At the r2SCAN level, a neutral Zn-site vacancy (next to 6 Al and 3 Mg) in MgZnAl (P31m) (27-atom cell, from the pure elements) shows a formation energy E_f of 1.01 eV.

According to SOGGA, a neutral Ga-site vacancy (4-fold site) in Sr2Cu4Ga3Sn (P-4m2) (30-atom cell, from the pure elements) (remark: doubtful: it includes the strain energy of another functional's geometry) has a formation energy E_f of 1.41 eV.

At the PET-OMat-S (machine-learned potential) level, a neutral Sn antisite on the Bi site in Sn2BiSbSe5 (Cm) (36-atom cell, from the pure elements) shows a formation energy E_f of -0.17 eV.

At the LDA level, a neutral F-site vacancy (site 6 of 6) in AuSb2F12 (P-1) (30-atom cell, from the pure elements) (remark: doubtful: it includes the strain energy of another functional's geometry) shows a formation energy E_f of 2.84 eV.

According to HSE06+D3(BJ), a neutral Zr-site vacancy in Hf2Zr2TaS10 (P-3m1) (45-atom cell, from the pure elements) (remark: doubtful: it includes the strain energy of another functional's geometry) has a formation energy E_f of 11.52 eV.

At the r2SCAN+D3(BJ) level, a neutral Cu-site vacancy (next to 1 Cu and 11 Pd) in Pd13Cu3 (Amm2) (32-atom cell, Pd-rich) shows a formation energy E_f of 1.44 eV.

At the r2SCAN+SOC level, a neutral Ca-site vacancy (site 1 of 2) in Ca8As5Se (I-4) (28-atom cell, from the pure elements) (remark: doubtful: it includes the strain energy of another functional's geometry) shows a formation energy E_f of 3.57 eV.

According to r2SCAN, a neutral Zr antisite on the Mo site in Zr3MoC2N2 (P1) (32-atom cell, from the pure elements) has a formation energy E_f of -2.96 eV.

At the PBEsol level, a neutral N-site vacancy in ZnTa2N4 (Fd-3m) (28-atom cell, from the pure elements) shows a formation energy E_f of 2.71 eV.

At the r2SCAN+SOC level, a neutral Zn-on-Al antisite (site 3 of 3) in Ba2Ag3ZnAl4 (P-4m2) (30-atom cell, from the pure elements) (remark: doubtful: it includes the strain energy of another functional's geometry) shows a formation energy E_f of -0.11 eV.

According to r2SCAN, a neutral Ti-site vacancy in ZrTi2N (Cmmm) (36-atom cell, from the pure elements) has a formation energy E_f of 3.94 eV.

At the vdW-DF-cx level, a neutral Ag-site vacancy (site 7 of 7) in Ag14GaSn (Amm2) (32-atom cell, from the pure elements) (remark: doubtful: it includes the strain energy of another functional's geometry) shows a formation energy E_f of 1.04 eV.

According to PET-OMat-S (machine-learned potential), a neutral Ti vacancy in TiNbSi4 (C2/m) (36-atom cell, from the pure elements) has a formation energy E_f of 2.68 eV.

At the HSE06 level, a neutral Ge antisite on the Si site (next to 3 Ge and 1 Si) in SnGe8Si3 (Cm) (24-atom cell, from the pure elements) (remark: doubtful: it includes the strain energy of another functional's geometry) shows a formation energy E_f of -0.03 eV.

At the r2SCAN level, a neutral Sc-site vacancy in MgSc2Al9 (P4/mmm) (48-atom cell, from the pure elements) shows a formation energy E_f of 2.35 eV.

At the PBEsol level, a neutral In-on-Sc antisite in ScIrCoIn (F-43m) (32-atom cell, from the pure elements) shows a formation energy E_f of 1.82 eV.